crystal & case & theory & sum of Ga atomic spin populations [electrons] & sum of N atomic spin populations [electrons] & sum of Os atomic spin populations [electrons] \\
\hline
wurtzite gallium nitride & Os$_\text{Ga}$, net charge 0, electron spin 1/2, roughly Cs local symmetry & r2SCAN on HSE06 geometries & 0.11 & 0.29 & 0.60 \\